DFT results

HSE06 + SOC gives electrons in cubic Ba2PdTiO6 (Fm-3m) a Seebeck coefficient at 300 K (doping 1e+18 per cm³) of -619 μV/K, a Seebeck coefficient at 300 K (doping 1e+19 per cm³) of -421 μV/K, a Seebeck coefficient at 300 K (doping 1e+20 per cm³) of -223 μV/K and a Seebeck coefficient at 300 K (doping 1e+21 per cm³) of -49 μV/K.